{"compound": "free-standing Hf0.5Zr0.5O2 slab (parent phase: polar orthorhombic Pca21, orientation: (011), cation layers: 8)", "system": "bare faces, alternately stacked Hf and Zr planes, polar direction parallel to c", "method": "r²SCAN+rVV10", "remark": "not checked against measurements; it may have no barrier to the lower form; only metastable", "mean M–(μ_2-O) bond distance on the face with positive bound charge [Å]": 2.01, "average net atomic charge (Bader) of oxygen with 2 cation neighbors at the polarization's positive face [e]": -1.27, "mean M–(μ_3-O) bond distance on the face with positive bound charge [Å]": 2.14, "average net atomic charge (Bader) of oxygen with 3 cation neighbors at the polarization's positive face [e]": -1.32}